Computed values

RuNbN2 (space group P3m1) (at 6 GPa) was studied in LDA, where its average DOS within approximately ±0.2 eV of the Fermi level equals 0.384 states/eV per atom and its mean carrier speed at the Fermi energy equals 5.334 10⁵ m/s. Ge3SiO8 (space group C2/m) (+2.25% uniaxial strain along [100]) was studied in rigid-ion Morse (force field), where its strain energy per atom equals 4.790 meV/atom and its uniaxial stress (tension positive) equals 7.391 GPa. monoclinic Pt$_{4}$CoFe$_{3}$ (space group C2/m) (under uniaxial strain of +1% in the [001] direction) was studied in PET-OMat-S (machine-learned potential), where its strain energy per atom equals 1.096 meV/atom and its uniaxial stress (tension positive) equals 2.481 GPa. monoclinic WSTe (space group Cm) (under uniaxial strain of -2.4% in the [100] direction) was studied in PBE+D3(BJ), where its first-shell S bond distance (max.) equals 2.441 Å and its mean transverse normal strain equals 0.244 %. A sheet of CuI was studied in LDA, where its valence band maximum below the vacuum level equals 4.6 eV. Within HSEsol, WMoSTe3 (space group P3m1) (+2% uniaxial strain along [11-20], other dimensions held) is found to have a calculated bandgap of 0.7 eV. orthorhombic Cr$_{3}$TiN$_{2}$ (space group Imm2) was studied in r2SCAN, where its average DOS within approximately ±0.2 eV of the Fermi level equals 0.598 states/eV per atom. InGaAl4N6 (space group Cm) was studied in PBEsol, where its ΔH$_{f}$ equals -1.1 eV/atom.